Calculated properties

Compound & Space group & System & Functional & Strain energy E$_s$ [meV/atom] & Average in-plane stress (tensile positive) [GPa] \\
\hline
RuPdNi2Ge4 & Pm & +1.5% biaxial strain in the (100) plane & MACE-MPA-0 (machine-learned potential) & 3.148 & 2.228 \\
Cs2ZrBr3I3 & R3m & +3% biaxial strain in the (0001) plane & MACE-MPA-0 (machine-learned potential) & 2.966 & 0.306 \\